DFT results

- Ag2CuSnS4 (I-4, no. 82): r²SCAN+SOC volume 22 Å³ per atom
- IrAg3 (Pm-3m, no. 221): MS2 volume 16 Å³ per atom
- SrLaPd2P2 (P-3m1, no. 164): GGA-PBEsol volume 21 Å³ per atom
- 9R perovskite BaSiO3: r²SCAN (remark: without LO-TO splitting) highest zone-center phonon frequency 802 cm⁻¹
- Sr2AuCoSi2 (P-4m2, no. 115): GGA-PBEsol (remark: not the ground state) net magnetic moment 0.2 μB per atom
- VW2CN2 (Amm2, no. 38): LAK density of states within about 0.2 eV of the Fermi level 0.348 states/eV per atom
- CeSnO4 (P4/mmm, no. 123), ε_biax = -4.5% in the (001) plane: r²SCAN+D3(BJ)-ATM energy relative to the unstrained cell 77.58 meV/atom, mean in-plane stress, positive in tension -24.13 GPa
- ZrNbN2 (Pmmn, no. 59): HISS+SOC density of states within about 0.2 eV of the Fermi level 0.333 states/eV per atom
- PbMoF6 (R-3m, no. 166), cell parameters taken from BaMoF6: r²SCAN (remark: doubtful: the run may have ended in a false, metastable or unconverged electronic or spin state) density of states within about 0.2 eV of the Fermi level 0.757 states/eV per atom
- V2NbFe (Fm-3m): GGA-PBEsol elastic constant C44 71.44 GPa, Poisson's ratio (Hill average) 0.315, longitudinal speed of sound in a polycrystal 6.545 km/s, transverse speed of sound in a polycrystal 3.405 km/s, elastic Debye temperature 481.4 K
- LiHfPtTl (F-43m): PET-OMAD-S (machine-learned potential) volume 17 Å³ per atom
- ordered Ti0.5Zr0.5 (P21/m, no. 11), cell parameters taken from TiTa: WC computed band gap 0.0 eV
- RbLiCdF6 (P312, no. 149): GGA-PBEsol lowest optical phonon at the zone centre (negative if imaginary) 64.80 cm⁻¹
- FeBe3 (P4/mmm, no. 123): HSE (remark: not the ground state; doubtful: it relaxed to a cell whose proportions differ from the given one's by over 8%) computed band gap 0.0 eV
- Y2SiSe (R-3m, no. 166): LDA density of states within about 0.2 eV of the Fermi level 0.247 states/eV per atom, mean Fermi velocity 4.561 10⁵ m/s
- In3N2As (I-4m2, no. 119): GGA-PBEsol density of states within about 0.2 eV of the Fermi level 0.180 states/eV per atom, Drude plasma energy (mean over directions) 1.740 eV, Drude plasma energy (in the basal plane) 1.952 eV, resistivity times mean free path, ρλ (mean over directions) 59.15 10⁻¹⁶ Ω m², resistivity times mean free path, ρλ (in the basal plane) 44.38 10⁻¹⁶ Ω m², resistivity times mean free path, ρλ (along c) 176.9 10⁻¹⁶ Ω m²
- TaMnRu2 (P4/mmm, no. 123): HSE12s computed band gap 0.0 eV
- SrMgZn3 (I-4m2): BEEF-vdW volume 23 Å³ per atom
- Cs2PoI6 (I4/m), +4.5% biaxial strain in the (001) plane: PET-MAD-S 1.6 (machine-learned potential) energy relative to the unstrained cell 8.217 meV/atom, mean in-plane stress, positive in tension 0.501 GPa
- delafossite AgAlO2 (R-3m, no. 166), biaxially strained by +2.4% in the (10-10) plane, cell otherwise fixed: r²SCAN+D4 energy relative to the unstrained cell 17.81 meV/atom, mean in-plane stress, positive in tension 10.22 GPa
- CaBiO3 (R3, no. 146), at 10 GPa: r²SCAN+D3(BJ)-ATM (remark: without LO-TO splitting) highest zone-center phonon frequency 661 cm⁻¹
- Sn2Bi2STe4 (P-3m1, no. 164): r²SCAN+rVV10 mean electron effective mass 0.13 electron masses
- CaMg2Te3 (Cmcm): PET-OMAD-S (machine-learned potential) formation energy -1.0 eV per atom
- Cu2Si (Immm): rVV10 formation energy 0.1 eV per atom
- La3CoSn (Pm-3m, no. 221), ε_biax = +0.8% in the (111) plane: HISS+SOC volume 30 Å³ per atom
- Ca2ZnNi2 (Immm, no. 71): r²SCAN lowest optical phonon at the zone centre (negative if imaginary) 104.4 cm⁻¹
- HfCuSn (P-6m2, no. 187): GGA-PBEsol resistivity times mean free path, ρλ (in the basal plane) 37.07 10⁻¹⁶ Ω m², resistivity times mean free path, ρλ (along c) 28.49 10⁻¹⁶ Ω m², Poisson's ratio (Hill average) 0.279, longitudinal speed of sound in a polycrystal 4.375 km/s, transverse speed of sound in a polycrystal 2.424 km/s, elastic Debye temperature 306.6 K
- ordered In0.2Al0.8P0.6As0.4 (I-4m2, no. 119): LDA formation energy -0.5 eV per atom
- ordered Cd0.2Mg0.6Zn0.2S0.4Te0.6 (Cm, no. 8): r²SCAN volume 28 Å³ per atom
- In4NP3 (R3m, no. 160): r²SCAN+D3(BJ)-ATM volume 23 Å³ per atom
- Ta2Ti3Ir (R-3m, no. 166): SevenNet-0 (machine-learned potential) (remark: without LO-TO splitting) highest zone-center phonon frequency 291 cm⁻¹
- Co4CuAgAl2 (Cmmm, no. 65), ε_biax = +4.5% in the (001) plane: r²SCAN density of states within about 0.2 eV of the Fermi level 0.438 states/eV per atom, spin polarisation near the Fermi level -21.19 %, largest spin moment on one atom 1.697 μB, energy relative to the unstrained cell 40.94 meV/atom, mean in-plane stress, positive in tension 11.00 GPa